First-principles data

* surface reaction CH(ads) + O(ads) → OH(ads) + C(ads) on Ru(0001): rev-vdW-DF2 (remark: this method missed its lab check) barrier height from the separately adsorbed reactants 1.91 eV
* cyclo[C(CH₂CH₃)(O)CHCHCHCHCH](ads) + O(ads) → cyclo[C(CH₂CH₃)(O)CCHCHCHCH](ads) + OH(ads) on Mo(321): optB88-vdW//rev-vdW-DF2 (remark: the same calculation in rev-vdW-DF2 missed its lab check) barrier height from the separately adsorbed reactants 1.56 eV